DFT results

SrPbPI, isolated sheet | r2SCAN+rVV10 (remark: doubtful) | IP 6.4 eV